We ran PBEsol on a (010) slab of In₃PAsSb (space group Cm) (t_film = 6.5 Å) and found that its surface energy is 0.56 J/m2. When the (010) surface of Te2GeO6 (space group P21/c) (6.9 Å film) is calculated with HSE06@PBE, the electron affinity is 3.68 eV. We ran PBEsol on the (010) surface of PtZnGa2Al2 (space group R3m) (4.2 Å film) and found that its density of states within about 0.2 eV of the Fermi level is 0.439 states/eV per atom. When arsenic at the germanium position (next to 2 Ge and 2 Sn) in SnGe₅ (space group Imm2) (+1.6% (100) biaxial strain ({110} of the parent cubic lattice), 10% As-doped) is calculated with PBEsol, the lattice constant a is 4.108 Å, the lattice constant b is 12.55 Å, the lattice constant c is 5.927 Å, the mean distance from the doped site to its 4 nearest neighbours is 2.610 Å and the change in volume per atom is 0.615 %. We ran PBE+D3 on a (0001) slab of alpha-quartz SiO₂ (t_film = 9.2 Å) and found that its electron affinity is 4.74 eV. Experiment gives SiO2 (phase not stated) an electron affinity of 0.9 eV. We ran vdW-DF-C09 on Si₆Ge₅C (space group C2) (remark: doubtful: it includes the strain energy of another functional's geometry) and found that its energy of mixing from SiGe and SiC in the Imm2 structure is 48.72 meV/atom. When Cu₄OS (space group P-43m) is calculated with SevenNet-0 (machine-learned potential), the energy of formation is -0.22 eV/atom. When Si₅Ge₂C (space group P-42m) is calculated with PBEsol, the calculated band gap is 0.00 eV. We ran PET-OMat-S (machine-learned potential) on tin at the aluminum position (next to 1 Al and 3 Te) in a sheet of Al₂TeSe (1/18 substitution) and found that its substitution energy is 0.64 eV. We ran PET-OMat-S (machine-learned potential) on ThRu₂Ge₂ (space group I4/mmm) and found that its elastic constant C44 is 67.79 GPa, its Poisson's ratio (Hill average) is 0.304, its longitudinal speed of sound in a polycrystal is 4.880 km/s, its transverse speed of sound in a polycrystal is 2.589 km/s and its elastic Debye temperature is 325.6 K. When a neutral beryllium monovacancy (site 3 of 3) in Cd₃Be₃S₅Se (space group P3m1) (36-atom supercell) is calculated with WC (remark: doubtful: the moment doesn't fit the electron count, so bands are partly filled on this k-mesh), the calculated widest gap near the Fermi level is 1.423 eV and the calculated gap between filled and empty levels is 0.000 eV. We ran PBEsol on YF3 (space group Pm-3m) (remark: doubtful) and found that its hole mass (harmonic mean over directions) is 4.385 m_e. When a (11-20) slab of CdZnO₂ (space group P3m1) (t_film = 5.2 Å) is calculated with PBE, the surface energy is 0.69 J/m2. We ran PBE on the (001) surface of CoNiAl2 (space group P21) (9.1 Å film) and found that its work function is 4.41 eV. When beta-Si₃N₄ is calculated with r2SCAN, the calculated widest gap near the Fermi level is 4.959 eV and the calculated gap between filled and empty levels is 4.959 eV. In the lab, Si3N4 (amorphous) shows a band gap of 5.0 eV (stoichiometric). We ran revPBE on boron at the silicon position (site 4 of 8) in SnGe₃Si₈ (space group P3m1) (1/24 substitution) (remark: doubtful: it includes the strain energy of another functional's geometry) and found that its substitution energy is 0.73 eV.